DFT results

According to TM, orthorhombic lead palladium oxide (Imma, orthorhombic) has an average DOS within approximately ±0.4 eV of the Fermi level of 0.094 states/eV per atom.

At the DFT-LDA level, a neutral vacancy on the calcium sublattice (V_Ca) in hexagonal CaMg6La (P-6m2, hexagonal) (48-site supercell) shows an average DOS within approximately ±0.4 eV of the Fermi level of 0.680 states/eV per atom.

At the OFR2 level, monoclinic Ta2NbWSi8 (P2/m, monoclinic) shows an average DOS within approximately ±0.4 eV of the Fermi level of 0.242 states/eV per atom.

According to HSE06+D3(BJ), P substituting for Se (site 2 of 5) in Pt5SSe5Te4 (P3m1) (1 in 15) has an average DOS within approximately ±0.4 eV of the Fermi level of 0.217 states/eV per atom.